At the optB86b-vdW level, Sn2SSeTe2 (P3m1) shows a volume of 27.4 Å³ per atom.
According to HSE, KNa2VO4 (I-42m) (at 2.5 GPa) has a calculated band gap of 5.70 eV.
At the vdW-DF-cx level, VMoCu₂Al₂ (P4mm) shows a density of states within about 0.4 eV of the Fermi energy of 0.507 states/eV per atom.
At the GFN1-xTB (tight binding) level, InGaP₂ (P3m1) (at 1 GPa) shows a volume of 23.8 Å³ per atom.
According to r2SCAN+D4, CdGa₂O₄ (Imma) has a volume of 11.3 Å³ per atom.
At the r²SCAN level, Sc₂CdGa (Fm-3m) (on the lattice of Sc2ZnGa) (remark: without LO-TO splitting) shows an ω_max(Γ) of 253 cm⁻¹.
According to GGA-PBEsol, Sc₂Al₃Ge (R-3m) has a formation enthalpy of -0.52 eV atom⁻¹.
According to GGA-PBEsol, SrNi2In2 (I4/mmm) has a formation enthalpy of -0.20 eV atom⁻¹.